Simulation summary

FePdAs2Se2 [P21], at 2.5 GPa by PBE0 → calculated electronic band gap 1.68 eV